Ca2CoSbO6 (P21/c) by r²SCAN+U -> enthalpy of formation -2.3 eV/atom
rhombohedral Zr<sub>2</sub>ZnN (R-3m) by r²SCAN -> enthalpy of formation -1.1 eV/atom
hexagonal MgGa<sub>4</sub>Al (P6/mmm) by r²SCAN -> enthalpy of formation 0.0 eV/atom
monoclinic SrAu<sub>6</sub>Zn<sub>3</sub> (P2<sub>1</sub>/c) by r²SCAN -> enthalpy of formation -0.4 eV/atom
triclinic C<sub>19</sub>H<sub>15</sub>N<sub>3</sub>O<sub>2</sub> (P-1) by r²SCAN+rVV10 -> enthalpy of formation -0.1 eV/atom
orthorhombic SrIn (Pmma) by r²SCAN -> enthalpy of formation -0.5 eV/atom
Sc3Mg2Rh (Cmmm) by r²SCAN -> enthalpy of formation -0.4 eV/atom
monoclinic CaAu<sub>8</sub>Al<sub>2</sub> (C2/m) by r²SCAN -> enthalpy of formation -0.4 eV/atom
orthorhombic Ag<sub>9</sub>Au<sub>4</sub>Zn<sub>11</sub> (Cmmm) by r²SCAN -> enthalpy of formation -0.1 eV/atom
orthorhombic SiCl<sub>3</sub>F (Pnma) by r²SCAN+rVV10 -> enthalpy of formation -2.0 eV/atom
Mg2MnMoO6 (P1) by r²SCAN+U -> enthalpy of formation -2.4 eV/atom
trigonal TiCrAlC (P-3m1) by r²SCAN -> enthalpy of formation -0.4 eV/atom
orthorhombic Zr<sub>3</sub>Cu<sub>4</sub>Si<sub>4</sub> (Immm) by r²SCAN -> enthalpy of formation -0.6 eV/atom
Zr3NiSi2 (Pnma) by r²SCAN -> enthalpy of formation -0.8 eV/atom
triclinic C<sub>10</sub>H<sub>11</sub>N<sub>3</sub>O<sub>3</sub> (P-1) by r²SCAN+rVV10 -> enthalpy of formation -0.1 eV/atom
triclinic Li<sub>2</sub>Cu<sub>5</sub>Si<sub>4</sub>O<sub>14</sub> (P-1) by r²SCAN -> enthalpy of formation -2.0 eV/atom
POCl2F (P21/c) by r²SCAN+rVV10 -> enthalpy of formation -1.7 eV/atom
Ag6ThBr12 (R-3) by r²SCAN+rVV10 -> enthalpy of formation -0.8 eV/atom
Zn2Ga5 (C2/c) by r²SCAN -> enthalpy of formation 0.1 eV/atom
rhombohedral RbBe2UCl8 (R-3) by r²SCAN+U -> enthalpy of formation -1.9 eV/atom
tetragonal Ba<sub>2</sub>Pt<sub>4</sub>Sn<sub>3</sub>Ge (P-4m2) by r²SCAN -> enthalpy of formation -0.8 eV/atom
Cs2LaUS4 (P2/m) by r²SCAN+rVV10 -> enthalpy of formation -2.0 eV/atom
orthorhombic Pd<sub>14</sub>PtBi (Amm2) by r²SCAN -> enthalpy of formation 0.0 eV/atom
Ca5PdIn4 (P4/mmm) by r²SCAN -> enthalpy of formation -0.6 eV/atom
rhombohedral Ti (R-3m) by r²SCAN -> enthalpy of formation 0.0 eV/atom
rhombohedral BaCa<sub>3</sub>Zn<sub>3</sub> (R-3m) by r²SCAN -> enthalpy of formation -0.1 eV/atom
hexagonal W<sub>2</sub>Co<sub>3</sub>P (P6<sub>3</sub>/mmc) by r²SCAN -> enthalpy of formation -0.2 eV/atom
monoclinic LaPuNI<sub>2</sub>Br (C2/m) by r²SCAN+rVV10 -> enthalpy of formation -1.8 eV/atom
tetragonal Y<sub>2</sub>MgIn<sub>2</sub> (P4/mbm) by r²SCAN -> enthalpy of formation -0.5 eV/atom
orthorhombic Ga(SH)S (Pna2<sub>1</sub>) by r²SCAN -> enthalpy of formation -0.6 eV/atom
tetragonal Ti<sub>5</sub>Zn<sub>3</sub> (P4/mmm) by r²SCAN -> enthalpy of formation -0.2 eV/atom
trigonal Y<sub>6</sub>MgSn<sub>2</sub>S<sub>14</sub> (P3) by r²SCAN -> enthalpy of formation -1.8 eV/atom